Calculated properties

At the DD-r2SCAN level, La_{Al} in corundum (aluminium oxide) (global-minimum configuration found for each charge state) (remark: the supercell may bias an open shell's anisotropy; not checked against measurements) shows an algebraically smallest eigenvalue of P_ij, the elastic dipole tensor, in the +2 charge state with E_F at the valence-band edge (positive if the crystal expands) of 28.8 eV, an intermediate principal component of the defect elastic dipole in charge state +2, Fermi energy at the valence-band maximum, positive for a defect that expands the host of 35.1 eV and a largest principal value of the elastic dipole tensor in charge state +2 with the Fermi level at the VBM (positive for lattice expansion) of 42.6 eV.

According to HSE06 (relaxed in HSE06) + transition-state theory with r2SCAN prefactors, a-In-Ga-O (In:Ga = 1:5) containing an H_i defect (number of atoms: 180, sample index: 1) (remark: a learned potential made the glass; the activation energy is too high, to judge by measurements) has a base-10 logarithm of the diffusivity prefactor D_0 in cm²/s in the +1 charge state, 100–400 °C of -1.5.

At the HSE06 on r2SCAN geometries level, an O atom (bonded to 3 In and 1 Ga; 2.75 Å from the defect) at an O vacancy with one H 2.3 Å away (charge -1; as H on metal; the missing O was bonded to 2 In and 2 Zn; the metals nearest to the vacant site are Zn at 1.6 Å, In at 1.8 Å, Zn at 1.9 Å, In at 2.3 Å and Ga at 3.4 Å) in melt-quenched amorphous InGaZnO4 (quench rate 270 K/ps) (remark: such values missed their lab check; a learned potential made the glass; it may ionize in a larger cell; metals trap two of the electrons, and in HSE06 such forms are almost never as stable as charge +1) shows a ¹⁷O C_Q of 3.10 MHz.

At the DFT-PBEsol level, a lone Bi adatom at a square-microfaceted A step on Ru(0001) shows an E_step − E_terrace (adatom at the lower step edge) of -1.026 eV.

At the r2SCAN+rVV10 with PBEsol's Born charges and ε∞ level, the 8-formula-unit perovskite SrZrO3 cell containing 2 Ta in place of Zr and 1 vacant Sr site (stress-free P1 cell, most stable ordering found, pseudocubic frame with a ≤ b ≤ c, single-domain state at 0 K, strain held fixed) (remark: this method missed its lab check; the cell is polar, so this may be a frozen ferroelectric's response) shows a mean static dielectric constant ε_0 of 41.6, a static dielectric constant along a of 42.1, a b-axis static k value of 42.6 and a c-axis static dielectric constant of 40.3.

At the r2SCAN+rVV10 level, a Mo atom (bonded to 2 O and 2 Cl, and to O and F of the surface) of intact adsorbed MoO2Cl2 on fluorinated wurtzite ZnO(10-10), with 11.9 F per nm² (coverage 0.75 per nm²) (remark: the surface is metastable, as it has a lower form; partly dissociated, with a bond stretched by over 18%; at best metastable, as a reacted form is lower; a bond of the surface opens) shows a vertical distance above the highest heavy atom of the adsorbate-free surface of 0.1 angstrom.

According to optB88-vdW//rev-vdW-DF2, the dissociation of adsorbed RhF6 into adsorbed RhF5 and F on Zn-precovered Rh(111) (15.9 Zn atoms per nm²) (supercell area of 1.01 nm²) (remark: the same calculation in rev-vdW-DF2 missed its lab check on clean surfaces' barriers; it binds differently on the clean surface; further bonds break past the saddle) has a difference in gas-referenced transition-state energy between the covered and clean surfaces (covered − clean) of -1.28 eV.

At the DD-RSH-CAM level, Mn_{i} in alpha-arsenic(III) selenide (remark: a lower state may be missing; less sure for a partly filled d or f shell; a charge may not be stable; this method missed its lab check) shows a (0/3-) level relative to the valence band maximum of 1.96 eV and a (0/3-) level's depth below the conduction band minimum of 0.20 eV.

According to ωB97M-V/SMD//B3LYP-D4, the aqueous cleavage of the Sc-O bond of Sc(OH)2(H2O)-OSc(OH)2(H2O) (a cluster model of Sc2O3) by water (3 further explicit waters, in pure water, hydrolysis) (remark: this method missed its lab check; the metal has fewer neighbors than in many solids, so may react far more easily than its film; the metal may hold too few waters; ωB97M-V's barriers on metals are below measured ones; forms with a further bridge, which can be much lower, were left out) has an overall free-energy barrier ΔG‡ (25 °C, largest climb from the reactants or any earlier minimum) of 38.5 kJ mol⁻¹ and a decadic logarithm of the Eyring–Polanyi rate per bond in s⁻¹ at 25 °C in neat water of 6.0.

At the r2SCAN-D4//ωB97X-D3(BJ) level, gas-phase abstraction from Ti(CH3)Cl3 by atomic hydrogen to form Ti(CH2)Cl3 and H2 (remark: the same calculation in ωB97M-V missed its lab check on transition metals' reaction enthalpies) shows a heat of reaction ΔH at 298 K of -30.8 kJ mol⁻¹.

At the DFT-HSE06 level, the (O_{i} + Se_{Si}) complex in silicon (global-minimum configuration found for each charge state) shows a relaxation volume for q = +1, E_F at the VBM of 16.5 Å^3, a charge-state +1 relaxation volume, Fermi level pinned to the conduction band edge of 13.6 Å^3, a minimum dE_f/dε over defect orientations for biaxial tensile strain in the (001) plane, q = +1, E_F at the VBM of -137 meV/%, an upper bound over defect orientations of the formation energy change per unit tensile biaxial strain in the (001) plane, charge +1, Fermi level at VBM of -107 meV/%, a strain sensitivity of the defect formation energy under [110] uniaxial tensile stress, signed minimum over orientations (q = +1, Fermi level at VBM) of -111 meV/% and a max ∂E_form/∂ε for [110] uniaxial stress, tension positive, maximum taken over orientations, charge state q = +1, ε_F = VBM of -17 meV/%.

According to r2SCAN+rVV10, the reaction O-Ti(OMe)3* + H2O → O-Ti(OH)(OMe)2* + MeOH (co-reactant's ligand exchange; following O-H* + Ti(OMe)4 → O-Ti(OMe)3* + MeOH; the grafted Ti is bonded to one O and one OH of the surface) on hydroxylated α-cristobalite SiO2(101) (single silanols, 4.9 OH/nm²) (cell area 1.63 nm²) (remark: this method missed its lab check on barriers) has a barrier height ΔE‡ referenced to the adsorbed reactant state of 0.32 eV, a TS energy relative to isolated reactants of -0.48 eV, a reverse activation barrier E_a,r with respect to the adsorbed products of 0.19 eV and a maximum rise in energy from any state to a later one on the full reaction and desorption profile of 0.97 eV.

According to collision-limit rate theory on ωB97M-V//ωB97X-D3(BJ), the gas-phase reaction CoCl2 + CH3OH → Co(CH3O)Cl + HCl (remark: this method missed its lab check on rates; no saddle was found, and the real rate may be far lower) has an upper limit to log10 of the reaction efficiency k/k_coll at 100 °C (high-pressure limit) of -7.8, an upper limit to log10 of the reaction efficiency k/k_coll at 200 °C (high-pressure limit) of -6.0, an upper limit to log10 of the reaction efficiency k/k_coll at 300 °C (high-pressure limit) of -4.9 and an upper limit to log10 of the reaction efficiency k/k_coll at 400 °C (high-pressure limit) of -4.1.

According to DFT-r2SCAN, an O atom (bonded to 2 In and 2 Zn; 3.05 Å from the defect) at interstitial H (charge +1; as a hydroxyl; nearest metals Zn at 2.3 Å, In at 2.6 Å, In at 2.7 Å, In at 2.8 Å and In at 3.0 Å) in amorphous In-Zn-O with In:Zn = 2:1 (remark: not checked against measurements; a learned potential made the glass; without the cell's charged background, about 0.2 eV higher per unit of positive charge; with the core hole its sign may differ) has an O 1s binding energy shift in the initial-state approximation, relative to the O mean in the pristine film of 0.15 eV and a ΔE_B(O 1s, initial state) with respect to the same site in the defect-free cell of 0.23 eV.

At the HISS level, Fe_{B} in c-boron arsenide (total magnetic moment 5 μB for q = 0 and 4 μB for q = -1) (remark: the spin is unsure; such barriers missed their lab check, and real ones can be far lower) shows a classical h⁺ capture barrier (CCD curve crossing, q_initial = -1) of 1.48 eV and an E_b (Marcus), hole capture, q = -1 of 1.64 eV.

According to ωB97X-D3(BJ), gaseous VH(vinyl)3 (name: hydridotrivinylvanadium) has a center-to-ligand V-H separation of 1.624 angstrom, a shortest center-to-ligand V-C distance of 1.972 angstrom, a longest centre–ligand distance r_max(V–C) of 2.005 angstrom, a smallest ∠(C–V–C) of 110 °, a ∠(C–V–C)_max of 127 ° and a C-V-H bond angle (min.) of 83 °.